First-principles data

With r2SCAN+rVV10, we obtain for gadolinium-doped tetragonal Hf0.5Zr0.5O2 (space group P42/nmc) with Gd on 12.5% of its cation sites and compensating vacancies on 3.12% of its O sites (clamped to the polar phase's (001) plane at 0% biaxial strain, in its own lowest orientation, one quasi-random Hf14Zr14Gd4O62 cell) (remark: the tetragonal cell is distorted, and is tetragonal only on average) an effective coordination number (ECN) of Gd of 7.4, a d_mean(Gd), bond length of 2.354 Å, an effective coordination number (ECN) of Hf of 6.6, a d_mean(Hf), bond length of 2.135 Å, an effective coordination number (ECN) of Zr of 6.8 and a d_mean(Zr), bond length of 2.166 Å.
With r2SCAN+rVV10, we obtain for HfO2 with the monoclinic P21/c structure and dual cation substitution by Gd (3.12%) and Nb (3.12%) (stress-free, one quasi-random Hf30GdNbO64 cell) an effective coordination number (ECN) of Gd of 6.8, a d_mean(Gd), bond length of 2.273 Å, an effective coordination number (ECN) of Hf of 6.7, a d_mean(Hf), bond length of 2.127 Å, an effective coordination number (ECN) of Nb of 6.4 and a d_mean(Nb), bond length of 2.043 Å.
Calculations on antipolar orthorhombic (Pbca) ZrO2 with Gd on 6.25% of the cation sites and compensating vacancies on 1.56% of the O sites (clamped to the polar phase's (001) plane at -3% biaxial strain, in its own lowest orientation, one quasi-random Zr30Gd2O63 cell) with r2SCAN+rVV10 yield an effective coordination number (ECN) of Gd of 6.4, a d_mean(Gd), bond length of 2.286 Å, an effective coordination number (ECN) of Zr of 6.7, a d_mean(Zr), bond length of 2.140 Å, an effective coordination number (ECN) of O of 3.4 and a d_mean(O), bond length of 2.143 Å.
Calculations on the antipolar Pbca polymorph of HfO2 co-substituted with gadolinium (6.25% of metal sites) and scandium (6.25% of metal sites) and compensated by oxygen vacancies (3.12% of oxygen sites) (stress-free, one quasi-random Hf28Gd2Sc2O62 cell) with r2SCAN+rVV10 yield an effective coordination number (ECN) of Gd of 6.9, a d_mean(Gd), bond length of 2.323 Å, an effective coordination number (ECN) of Hf of 6.5, a d_mean(Hf), bond length of 2.121 Å, an effective coordination number (ECN) of Sc of 6.3 and a d_mean(Sc), bond length of 2.136 Å.
Calculations on gadolinium-doped tetragonal Hf0.5Zr0.5O2 (space group P42/nmc) with Gd on 6.25% of its cation sites and compensating vacancies on 1.56% of its O sites (clamped to the polar phase's (001) plane at 0% biaxial strain, in its own lowest orientation, one quasi-random Hf15Zr15Gd2O63 cell) with r2SCAN+rVV10 yield an effective coordination number (ECN) of Gd of 7.7, a d_mean(Gd), bond length of 2.351 Å, an effective coordination number (ECN) of Hf of 6.4, a d_mean(Hf), bond length of 2.127 Å, an effective coordination number (ECN) of Zr of 6.4 and a d_mean(Zr), bond length of 2.144 Å.
With r2SCAN+rVV10, we obtain for the antipolar Pbca polymorph of HfO2 co-substituted with gadolinium (6.25% of metal sites) and silicon (3.12% of metal sites) and compensated by oxygen vacancies (1.56% of oxygen sites) (stress-free, one quasi-random Hf29Gd2SiO63 cell) an effective coordination number (ECN) of Gd of 6.8, a d_mean(Gd), bond length of 2.298 Å, an effective coordination number (ECN) of Hf of 6.7, a d_mean(Hf), bond length of 2.128 Å, an effective coordination number (ECN) of Si of 4.0 and a d_mean(Si), bond length of 1.687 Å.
With r2SCAN+rVV10, we obtain for cation-codoped polar orthorhombic ZrO2 containing Gd (3.12% of cation sites) and Nb (3.12% of cation sites) (stress-free, one quasi-random Zr30GdNbO64 cell) an effective coordination number (ECN) of Gd of 6.8, a d_mean(Gd), bond length of 2.291 Å, an effective coordination number (ECN) of Zr of 6.7, a d_mean(Zr), bond length of 2.146 Å, an effective coordination number (ECN) of Nb of 6.4 and a d_mean(Nb), bond length of 2.044 Å.
Calculations on gadolinium-doped HfO2, monoclinic P21/c polymorph, 6.25% cation-site substitution, 1.56% of O sites vacant as compensation (clamped to the polar phase's (111) plane at +1% biaxial strain, in its own lowest orientation, one quasi-random Hf30Gd2O63 cell) with r2SCAN+rVV10 (remark: the monoclinic phase is strongly distorted) yield an effective coordination number (ECN) of Gd of 6.6, a d_mean(Gd), bond length of 2.322 Å, an effective coordination number (ECN) of Hf of 6.1, a d_mean(Hf), bond length of 2.113 Å, an effective coordination number (ECN) of O of 3.1 and a d_mean(O), bond length of 2.123 Å.